Simulation summary

YInS₃ (space group Cmc2₁) by r²SCAN+D3(BJ) -> strong-absorption onset (α = 10 μm⁻¹) 3.367 eV, reflectance R at λ = 589 nm 19.77 %, refractive index n (λ = 589 nm) 2.601, 589 nm extinction coefficient 0.000, refractive index n (λ = 193 nm) 2.411, 193 nm extinction coefficient 1.352
Li₉NSe₃ (space group Pm3̄m), at the lattice parameters of Li₉NS₃ by DFT-PBEsol -> strong-absorption onset (α = 10 μm⁻¹) 4.006 eV, reflectance R at λ = 589 nm 18.30 %, refractive index n (λ = 589 nm) 2.495, 589 nm extinction coefficient 0.003, refractive index n (λ = 193 nm) 2.263, 193 nm extinction coefficient 1.932
BaCaAl₄O₈ (space group Pm), -2.25% (100) biaxial strain by DFT-HSE06 -> strong-absorption onset (α = 10 μm⁻¹) 7.177 eV, reflectance R at λ = 589 nm 7.336 %, refractive index n (λ = 589 nm) 1.743, 589 nm extinction coefficient 0.000, refractive index n (λ = 193 nm) 1.993, 193 nm extinction coefficient 0.022
Zr₄Au₄AlGa₃ (space group P4̄3m), ε = +3% along [001], all other strain components zero by DFT-PBEsol -> strong-absorption onset (α = 10 μm⁻¹) 1.191 eV, reflectance R at λ = 589 nm 55.12 %, refractive index n (λ = 589 nm) 5.228, 589 nm extinction coefficient 2.794, refractive index n (λ = 193 nm) 1.473, 193 nm extinction coefficient 2.002
CdHg₂S₃ (space group Cc) by GAM -> strong-absorption onset (α = 10 μm⁻¹) 1.907 eV, reflectance R at λ = 589 nm 25.27 %, refractive index n (λ = 589 nm) 2.889, 589 nm extinction coefficient 0.583, refractive index n (λ = 193 nm) 1.847, 193 nm extinction coefficient 1.419
CsNa₂Au₃Sb₂ (space group R3̄m) by HSE12 -> strong-absorption onset (α = 10 μm⁻¹) 1.679 eV, reflectance R at λ = 589 nm 43.40 %, refractive index n (λ = 589 nm) 4.305, 589 nm extinction coefficient 1.510, refractive index n (λ = 193 nm) 1.170, 193 nm extinction coefficient 1.437
LiAlTiSe₄ (space group I4̄) by DFT-r2SCAN -> strong-absorption onset (α = 10 μm⁻¹) 2.263 eV, reflectance R at λ = 589 nm 28.18 %, refractive index n (λ = 589 nm) 3.253, 589 nm extinction coefficient 0.169, refractive index n (λ = 193 nm) 2.184, 193 nm extinction coefficient 1.082
CdZnSnO₄ (space group P2/m) by DFT-PBEsol -> strong-absorption onset (α = 10 μm⁻¹) 2.666 eV, reflectance R at λ = 589 nm 17.71 %, refractive index n (λ = 589 nm) 2.418, 589 nm extinction coefficient 0.268, refractive index n (λ = 193 nm) 2.219, 193 nm extinction coefficient 0.898